Simulation summary

Compound	Space group	Method	Mean electron effective mass [m_e]
linarite (PbCu(SO4)(OH)2)	-	r2SCAN+rVV10	3.00
CeRuH6	R-3m	r²SCAN	18.00
LuMnO3	Pnma	r2SCAN+U	1.50
Chevrel-phase ThMo6S8	-	r²SCAN	1.30
orthorhombic perovskite TbScO3	-	r²SCAN	2.70
In2AlVO6	R3	r2SCAN+U	0.54
AgRh(SO4)2	C2/m	r²SCAN	1.90
C18H10N2SSe	Pmn21	r2SCAN+rVV10	4.90
AgHgPS3	Cc	r²SCAN	0.55
NaLi2AsBr6	R3	r2SCAN+rVV10	3.90
PbIn2PaCl8	P2/m	r2SCAN+rVV10	37.00
Rb2In2As2O	C2/m	r2SCAN+rVV10	0.18